Calculated properties

| Formula | Symmetry | System | Theory | Remark | ³⁵Cl HFC tensor principal component (smallest in magnitude) [MHz] | Intermediate-magnitude principal value of the ³⁵Cl hyperfine tensor [MHz] | Largest-magnitude principal value of the ³⁵Cl hyperfine tensor [MHz] |
|---|---|---|---|---|---|---|---|
| α-Al2O3 | R-3c | Cl on O's site next to Cl on O's site, charge +1, spin 1/2, about C1 symmetry, nucleus: Cl with 3 Al at 2.13 to 2.31 Å, part of the defect, 2.79 Å from the atom with the most spin | HSE06 | this charge is never the stable one; the isotropic part lacks core polarization; in a test radical the isotropic part was over 25% off the all-electron value | 1.87 | 1.93 | 2.36 |